- amorphous InGaZnO4 of low density (5.53 g/cm³), O atom (bonded to 1 In and 2 Ga at 1.83 to 2.12 Å), defect-free, quenched sample 5: LAK on r2SCAN geometries (remark: such values missed their lab check; a learned potential made the glass) electric quadrupole coupling constant C_Q of the O-17 nucleus 2.78 MHz
- O⁻ production by DEA to gas-phase GeOI with GeI as the neutral fragment: PBE0-D3(BJ)//ωB97X-D3(BJ) (remark: not checked against measurements) thermodynamic threshold (T = 0 K) 2.70 eV
- a-SiO₂ slab with 4.1 surface OH per nm², reaction Ru(chd)(CO)3 → Ru(chd)(CO)2* + CO (Ru(chd)(CO)3 = tricarbonyl(1,3-cyclohexadiene)ruthenium) at a full inhibitor layer of trimethoxy(propyl)silane (bound by Si(nPr)(OMe)3 + H* → SiC5H13O2* + CH4O; 2.8 per nm²), less one molecule per cell,, 1.45 nm² surface unit cell, gas-phase pressure of 10 Pa: transition-state theory on rev-vdW-DF2//r2SCAN+rVV10 (remark: not checked against measurements; an unconfirmed saddle; one patch of a glass that a learned potential made; the slab has a lower form; with estimated vibrations) k_B T² d ln k/dT for the reaction from the adsorbed state at 250 °C 1.65 eV, lg(k/s⁻¹) for the reaction starting from the adsorbed state, 250 °C -3.3, log10 of the rate constant of the reverse reaction in s⁻¹ at 250 °C 10.9, log10 of the reactive sticking coefficient at 250 °C -16.1
- gas-phase reaction Ir(acac)(cod) + H2 → IrH(cod) + Hacac, acac: acetylacetonato, cod: 1,5-cyclooctadiene: transition-state theory on CCSD(T)//ωB97M-V (remark: not checked against measurements; the saddle lies below the separated products; oxidative addition wasn't searched) log10 of the rate per molecule in s⁻¹ at a co-reactant partial pressure of 100 Pa and 200 °C -10.2, log10 of the rate per molecule in s⁻¹ at a co-reactant partial pressure of 100 Pa and 300 °C -6.5, log10 of the rate per molecule in s⁻¹ at a co-reactant partial pressure of 100 Pa and 400 °C -4.7
- Mo (space group Im-3m), O at a vacancy trap site, O coordinated by 5 Mo, vacancy formation energy included, O referenced to gas-phase O₂: RPBE on rescaled r2SCAN geometries (remark: not checked against measurements) solution energy E_sol excluding zero-point energy 0.48 eV, solution energy including r2SCAN zero-point energy 0.51 eV
- single Cu-for-Rh substitution 2.3 Å under the mixed Al–Rh termination of RhAl(110): rev-vdW-DF2 (remark: this method missed its lab check on pure metals) substitution energy of Cu for Rh relative to bulk Cu and bulk Rh 1.56 eV, segregation energy relative to the equivalent site 4.3 Å below the surface (negative if this site is favored) -0.42 eV
- m-Hf₀.₅Zr₀.₅O₂ (001) slab in vacuum (P21/c, 6 cation layers), alternate-plane Hf/Zr ordering, with in-plane lattice relaxation, areas of the bulk-truncated slab, bare surfaces: r2SCAN+rVV10 (remark: not checked against measurements; the film left that phase as it relaxed, and what it became depends on the search) slab energy in excess of the bulk crystal divided by the total area of both surfaces 1.434 J m-2, energy with respect to the bulk monoclinic (P21/c) phase 397.3 meV per cation, absolute value of the vacuum-level discontinuity across the film 0.00 eV
- gas-phase dissociative ionization e⁻ + ZrCpF2 → ZrF2 + Cp⁺ + 2 e⁻: B2GP-PLYP-D3(BJ)//ωB97X-D3(BJ) (remark: not checked against measurements; a ground state's spin is unsure) thermodynamic threshold (T = 0 K) 12.99 eV